Q: What does PBEsol, with HSE06's band energies give for wurtzite BeTe (carriers: holes)?
A: The hole mobility along the highest-mobility axis (full matrix elements) is 1000 cm²/Vs, the μp in the basal plane of a uniaxial (tetragonal, trigonal or hexagonal) crystal is 1000 cm²/Vs, the c-axis hole mobility (tetragonal, trigonal or hexagonal crystal) is 390 cm²/Vs, the weighted hole mobility μ(m*_DOS/me)^(3/2) is 180 cm²/Vs, the τm (holes) is 180 fs and the magnitude of the thermoelectric power α for hole doping of 10¹⁸ cm⁻³ within that model is 320 μV/K.